Q: What does HSE06 give for interstitial Mn (Mnᵢ) in N₂OSi₂ [No. 36] (remark: a lower state may be missing; less sure for a partly filled d or f shell; the host's gap may be too narrow; this method missed its lab check)?
A: The (+/2+) defect level above the top of the valence band is 3.53 eV, the (+/2+) defect level below the bottom of the conduction band is 3.07 eV, the (−/+) defect level above the top of the valence band is 4.78 eV, the (−/+) defect level below the bottom of the conduction band is 1.82 eV, the (3−/−) defect level above the top of the valence band is 6.28 eV and the (3−/−) defect level below the bottom of the conduction band is 0.32 eV.

Task: estimate the r2SCAN-D4//ωB97X-D3(BJ) result for the gas-phase dissociation CHBr → CBr + H (remark: not checked against measurements; a ground state's spin is unsure).
Answer: bond dissociation energy D_0 3.41 eV

Task: estimate the HSE06 (partly with r2SCAN force constants) + T-matrix result for Ga substituting for B (Ga_B) in cubic AsB (charge state q = 0) (remark: not checked against measurements).
Answer: resonance frequency for phonon scattering 3.6 THz

Q: What does r²SCAN give for Ce-substituted Hf₀.₅Zr₀.₅O₂ (monoclinic, P21/c) with a Ce cation fraction of 6.25% (zero stress, one Hf₁₅Zr₁₅Ce₂O₆₄ special quasirandom structure (SQS))?
A: The min(a_pc, b_pc, c_pc) is 5.163 Å, the intermediate pseudocubic lattice constant is 5.222 Å and the longest pseudocubic lattice parameter is 5.341 Å.

Task: estimate the CCSD(T)//ωB97X-D3(BJ) result for the gas-phase DEA channel CF₃CH=CHF + e⁻ → CF₃CHCF⁻ + H (parent molecule: (E)-1,3,3,3-tetrafluoropropene) (remark: not checked against measurements).
Answer: thermochemical threshold at 0 K 2.48 eV

Q: What does ωB97M-V//ωB97X-D3(BJ) give for the gas-phase dissociation NH3⁺ → NH2 + H⁺ (remark: not checked against measurements)?
A: The fragmentation energy at 0 K is 7.87 eV.

Task: estimate the HSE06-D3(BJ)//r2SCAN+rVV10 result for the reaction N-H* + SiMe2(tBu)(NMe2) → N-SiMe2(tBu)* + HNMe2 (SiMe2(tBu)(NMe2) = (tert-butyl)(dimethylamino)dimethylsilane) on amorphous Si₃N₄ with surface densities of 4.3 NH₂ and 4.3 NH per nm² (lateral cell area: 1.16 nm²) (remark: r2SCAN+rVV10 missed its lab check on barriers; its edge-sharing tetrahedra may be unusually reactive; one patch of a glass that a learned potential made; the slab has a lower form).
Answer: surface reaction barrier starting from the adsorbed state 1.58 eV and transition-state level, with the zero of energy at the separated reactants 0.80 eV

Task: estimate the HSE06 on r2SCAN+rVV10 geometries result for a 180° domain wall on the (010) plane of Pca2_1 ZrO₂ (tetragonal distortion pattern preserved, polar layers offset by half a unit cell, strain perpendicular to the polar axis of 0% along a and -1.5% along b) (remark: not checked against measurements).
Answer: DW energy 272.7 mJ/m² and domain-wall migration barrier for a one-step shift of the whole wall, with O staying in its cation tetrahedron 60.6 mJ/m²

Task: estimate the r2SCAN+rVV10 result for one Ne atom in Si₂₇C₁₈O₄₅H₅₄ model of porous organosilicate glass (SiCOH) with two methyls for every three silicon atoms (at the bottleneck in one periodic cell, closest contact 2.91 Å between Ne of the gas and H of the glass, opening centred 2.89 Å from the nearest atom of the undisturbed structure) (remark: not checked against measurements; the glass is a bond-switching model; a lower path may be missing; the top is approximate, as no saddle converged).
Answer: gas permeation barrier, taken as the maximum insertion energy along the easiest path through the glass with respect to the free gas -0.06 eV, percolation barrier for diffusion through the glass, measured from the deepest site 0.05 eV and zero-point energy correction to the permeation barrier 0.00 eV

Q: What does r2SCAN-D4/SMD//B3LYP-D4 give for hydrolytic Si–N scission mediated by aqueous H₂SO₄ in a SiF₃-NHSiH₃ cluster representing silicon nitride (associative mechanism, 3 additional explicit waters, preformed etchant complex at 1 mol/L) (remark: this method missed its lab check; the change with temperature is unreliable; rough, as its top isn't a saddle; ωB97M-V's Si-N barriers are far below those from measured etch rates)?
A: The log₁₀(k_TST/s⁻¹) per bond (80 °C, [preassociated etchant] = 1 M) is 5.0 and the log₁₀(k_TST/s⁻¹) per bond (160 °C, [preassociated etchant] = 1 M) is 4.8.

Task: estimate the ωB97M-V//ωB97X-D3(BJ) result for the gas-phase dissociative ionization e⁻ + C2H3F → CHF=CH + H⁺ + 2 e⁻ (parent molecule: fluoroethylene).
Answer: thermochemical threshold at 0 K 18.36 eV

Q: What does r2SCAN+rVV10 give for the removal of one surface atom as AlH3(g) on H/NiAl(110) with 8.7 H atoms nm⁻² adsorbed on the originally clean surface (lateral cell area of 0.92 nm²) (remark: not checked against measurements; an upper bound)?
A: The removal energy at the easiest site found, with any ligands taken from the surface is 4.96 eV.

Task: estimate the harmonic transition-state theory on rev-vdW-DF2 result for CH₂CHCCHCHCHC* → CHCHCCHCHCHC* + H* on Rh(111) (remark: this method missed its lab check on barriers).
Answer: log10 k_f(200 °C) in s⁻¹ 9.5, log10 k_f(300 °C) in s⁻¹ 10.1, log10 k_f(400 °C) in s⁻¹ 10.5 and log10 of the reverse rate coefficient in s⁻¹ per surface site at 300 °C, for unit coverages of the reacting species 8.1

Q: What does r2SCAN+rVV10 give for AlMe2F adsorbed on hydroxylated α-Al2O3(0001), with 15.3 bridging OH per nm² (0.73 intact molecules per nm²)?
A: The slab deformation energy is 0.50 eV, the E(adsorbate in adsorbed geometry) − E(relaxed free adsorbate) is 0.69 eV, the ΔE_int of the deformed adsorbate and slab is -3.25 eV and the adsorption energy contribution from nonlocal vdW correlation is -0.33 eV.

Q: What does a mean-field microkinetic model on optB88-vdW//rev-vdW-DF2 (worse than guessing on published processes) give for thermal ALD of IrAl on Al/Ir-terminated IrAl(110) from Ir(C2H4)2Cp, then AlI3, then H2 (doses: 10 Pa for 2 s then 100 Pa for 10 s then 100 Pa for 10 s, with 5 s purges) (remark: this model missed its lab check; the model has no sink for the precursor's carbon, so any that stays limits growth; self-limited growth, with solid C favoured)?
A: The net Al GPC at 400 °C is 3.4 atoms/nm² and the net Ir GPC at 400 °C is 3.3 atoms/nm².

Task: estimate the HSE06 at r2SCAN's lattice result for O on C's site in 4H-SiC [P63mc] (4H polytype, charge +2, C3v symmetry).
Answer: average distance between the defect O atom and 4 neighboring Si atoms 2.003 Å

Task: estimate the rev-vdW-DF2 result for adsorbed SiCl₃ on tetragonal MoSi₂(112) (Si termination, 7.3 N/nm² preadsorbed) (simulation cell of 1.24 nm² in the surface plane) (remark: the surface itself rearranges; the layer rearranges into a lower form than its reference; may include a further rebuilding of the surface).
Answer: shortest bond from adsorbate Si to surface Si 2.37 Å and longest Cl-Si bond length in the adsorbate 2.09 Å

Task: estimate the ωB97M-V/SMD//B3LYP-D4 result for the second intermediate in the aqueous oxidation of the Ge-H bond of GeF3-H by peracetic acid (3 further explicit waters, etchant at 1 mol/L, multistep oxidation; at this point: adduct).
Answer: Ge-H Wiberg bond order (bond to the leaving group) 0.84, IAO partial charge of the central Ge 1.55 e and charge of the departing H atom in the intrinsic atomic orbital basis -0.15 e

Q: What does rev-vdW-DF2//r2SCAN+rVV10 give for Si(OEt)4 adsorbed on Si(111), with one CH3 on each top Si atom (0.87 intact molecules per nm²) (remark: not checked against measurements)?
A: The E_ads (negative for stable adsorption) is -0.56 eV.

Q: What does PBEsol give for an extra H atom at an interstitial site in an amorphous HfO₂ stack between TiN(001) electrodes, O-enriched by 5.2 per nm² (2.4 Å from the terminating plane of the electrode at interface 1, density per area 8.6×10¹³ cm⁻²) (remark: one site in one model)?
A: The defect-to-electrode electron transfer (Bader charge analysis) is 0.28 and the net atomic charge of H from Bader analysis is 0.59 e.

Task: estimate the DD-PBE0 result for the Cl_O defect in a-In-Ga-Zn-O with a cation ratio of In:Ga:Zn = 5:1:6 (E_F − E_CBM = 0, vs. ½Cl₂ and ½O₂) (remark: a learned potential made the glass; not checked against measurements; some sites trap no further electrons).
Answer: σ of the defect formation energy E^f over all sampled sites for q = +1 0.38 eV

Task: estimate the r2SCAN-D4//ωB97X-D3(BJ) result for the gas-phase dissociative electron attachment e⁻ + MgCp(NHMe) → Mg(NHMe) + Cp⁻ (remark: not checked against measurements).
Answer: thermochemical threshold at 0 K 1.71 eV

Q: What does TASK on r2SCAN+rVV10 geometries give for a ferroelectric o-phase (Pca21) Hf₀.₅Zr₀.₅O₂ (111) layer between two grounded Ti (0001) contacts (cation-ordered monodomain film of 6 cation layers, hcp Ti electrodes strained to the film lattice, sharp interfaces, P relative to cubic fluorite) (remark: the same calculation in r2SCAN+rVV10 missed its lab check; the electrode is strained by up to 7.9%; an electrode reconstructed; includes any change in the interface's bonding)?
A: The change in electron Schottky barrier height on polarization reversal (P away from minus toward the electrode) is -0.17 eV.

Q: What does r²SCAN give for wurtzite GaN with 16.7% Zn and 16.7% Hf on the cation sublattice ((0001) layer biaxially strained by -2%, one Ga₃₂Zn₈Hf₈N₄₈ quasirandom cell, no configurational averaging) (remark: not checked against measurements)?
A: The static k value perpendicular to the c-axis at fixed strain is 10.39 and the ε_33^S (static) is 12.22.